First-principles data

LAK on r2SCAN geometries gives a Zn atom (neighbours O at 1.94, 1.96 and 2.02 Å; H at 1.73 Å; nearest metal Zn at 2.89 Å; 1.73 Å from the defect) at an O vacancy holding two H (charge +2; as one H on metal and a hydroxyl; the missing O was bonded to 4 Zn; nearest metals Zn at 1.9 Å, Zn at 2.0 Å, Zn at 2.4 Å, Zn at 2.7 Å and Zn at 3.5 Å) in amorphous Ga-Zn oxide (Ga:Zn = 1:5) (remark: such values missed their lab check; a learned potential made the glass) a QCC C_Q for Zn-67 of -11.1 MHz and a η$_{Q}$ of 0.58.